Simulation summary

tetragonal ordered CuIn0.5Ga0.5Se2 [I-42m]
functional: DFT (PBE)
remark: doubtful: it includes the strain energy of another functional's geometry
energy relative to the composition-weighted average of CuInSe2 and CuGaSe2 in their P-4m2 forms: -1.293 meV/atom